Calculated properties

gaseous Si(CF3)Cl⁺, doublet, cation of: chloro(trifluoromethyl)silicon; ωB97X-D3(BJ); r(Si-C) 2.076 Å; r(Si-Cl) 1.956 Å; angle subtended at Si by C and Cl 110 degrees